| Formula | System | Method | Remark | k$_B$ T² d ln k$_{des}$/dT for molecular desorption at 400 °C [eV] | lg(k$_{des}$/s⁻¹), molecular desorption, T = 250 °C | lg(k$_{des}$/s⁻¹), molecular desorption, T = 400 °C | lg(k$_{des}$/s⁻¹), molecular desorption, T = 550 °C |
|---|---|---|---|---|---|---|---|
| a-Si$_3$N$_4$ surface bearing 4.3 NH$_2$ groups and 4.3 NH groups per nm² | WF6 adsorbed on a full inhibitor layer of acetic acid (bound by AcOH + NH2* → C2H3O2* + NH3; 4.3 per nm²), less one molecule per cell,, in-plane cell area 1.16 nm² | transition-state theory on HSE06-D3(BJ)//r2SCAN+rVV10 | not checked against measurements; one patch of a glass that a learned potential made; the slab has a lower form; with estimated vibrations | 0.65 | 10.9 | 12.3 | 13.2 |